crystal & space group & system & theory & remark & result \\
\hline
Co3Pd2 (110) & I4/mmm, no. 139 & 7.4 Å film & GGA-PBEsol & - & density of states N(E) averaged over approximately E_F ± 0.2 eV 1.075 states/eV per atom; spin polarization near E_F -73.89 %; largest on-site spin moment 2.048 μ_B \\
Si2Sn (110) & I41/amd, no. 141 & 5.2 Å film & r²SCAN & - & work function Φ 4.35 eV \\
cubic lanthanum dihydride (110) & - & 5.9 Å film & revPBE+D3(BJ) & - & density of states N(E) averaged over approximately E_F ± 0.2 eV 0.377 states/eV per atom \\
InSbSe3 & - & 2D form & HSE & doubtful & EA 5.01 eV \\
naquite (iron monosilicide) & - & (001) surface plane, 11.2 Å film & GGA-PBEsol & doubtful & work function Φ 4.64 eV \\
cobalt aluminide (CoAl) & P213, no. 198 & - & DFT-LDA & - & density of states N(E) averaged over approximately E_F ± 0.4 eV 0.903 states/eV per atom \\
TiZrNTe2 & R3m & sheet, 2 layers & DFT-LDA & doubtful & work function Φ 4.63 eV \\
FeNi (11-20) & P-6m2, no. 187 & 6.3 Å film & GGA-PBE & - & density of states N(E) averaged over approximately E_F ± 0.2 eV 1.047 states/eV per atom; spin polarization near E_F -71.02 %; largest on-site spin moment 2.992 μ_B \\
AlAs3Ga2 (010) & Cm, no. 8 & 12.1 Å film & HSE06@PBE & - & computed VBM–CBM gap 1.54 eV \\
Pt2Se3Te & P3m1, no. 156 & 2D form, 1 layer & PBE+D3(BJ) & - & mean nearest-neighbor separation 2.563 Å; vertical height h between the lowest and highest atoms 7.711 Å; a-axis lattice constant 3.817 Å \\
PtPdSi2 & P21/m & (010) surface, 7.1 Å film & GGA-PBEsol & - & work function Φ 4.83 eV \\
AlGaPSb (11-20) & P3m1, no. 156 & 16.4 Å film & GGA-PBEsol & - & mean nearest-neighbor separation 2.431 Å; slab thickness between the outermost nuclei 15.50 Å; separation of the closest pair of atoms 2.317 Å \\